{"formula": "Sb2Se2Te", "case": "neutral Te-on-Sb antisite (next to 3 Se and 3 Te) in a sheet, 35-atom cell", "xc": "LDA", "remark": "doubtful", "electron work function [eV]": 4.2}
{"formula": "BiSbTe3", "case": "point defect Te_Bi⁰ in a sheet, 20 atoms per supercell", "xc": "LDA", "remark": "doubtful", "electron work function [eV]": 5.0}
{"formula": "TiSi", "case": "film with its surfaces parallel to the (010) planes, roughly 8 angstroms thick", "xc": "PBEsol", "a-axis lattice constant [Å]": 3.621, "unit-cell parameter b [Å]": 3.791, "average nearest-neighbor distance [Å]": 2.623, "out-of-plane distance between the outermost atoms [Å]": 6.139}
{"formula": "tetragonal ordered Hf0.5Ti0.5N", "sg": "P4/nmm, No. 129", "case": "(100) surface, 9.4 Å thick film", "xc": "SCAN", "N(E) within ~0.2 eV of E_F [states/eV per atom]": 0.356}
{"formula": "Ir2Co3", "sg": "Immm", "case": "(001) surface, 19.4 Å film", "xc": "PBE", "specific surface energy [J m-2]": 2.7}
{"formula": "cementite-type Pd3P", "case": "(010) surface, 3.7 Å thick film", "xc": "MACE-MPA-0 (machine-learned potential)", "specific surface energy [J m-2]": 1.2}
{"formula": "In4Te5S", "case": "sheet", "xc": "PBE", "remark": "doubtful: the cell and its end members may not have kept one structure", "mixing enthalpy ΔH_mix with respect to In2S3 and In2Te3 in the same 2D structure [meV per atom]": 41.32}
{"formula": "half-Heusler LuPtBi", "case": "point defect V_Lu⁰, 24-atom supercell, referenced to the pure elements", "xc": "PET-MAD-S 1.6 (machine-learned potential)", "E_f [eV]": 3.7}
{"formula": "rhombohedral ordered In0.4Ga0.6As", "sg": "R3m, No. 160", "case": "point defect Si_As (site 3 of 5), doped with 6.67% silicon", "xc": "PBEsol", "a-axis lattice constant [Å]": 4.121, "lattice parameter c [Å]": 50.50, "average nearest-neighbor distance at the 4-coordinate dopant site [Å]": 2.486, "relative variation of the volume per atom [%]": -0.305}
{"formula": "orthorhombic Fe3CoNi8", "sg": "Cmmm, No. 65", "xc": "PBE", "a-axis lattice constant [Å]": 4.997, "unit-cell parameter b [Å]": 14.97, "lattice parameter c [Å]": 3.568}
{"formula": "NbCr3C4", "sg": "C2/m", "case": "(100) surface, 14.4 Å film", "xc": "PBE", "specific surface energy [J m-2]": 2.4}
{"formula": "monoclinic AlBN2", "sg": "Cm, No. 8", "case": "(010) surface, 4.0 Å thick film", "xc": "HSE06@PBE", "ionization energy [eV]": 5.7}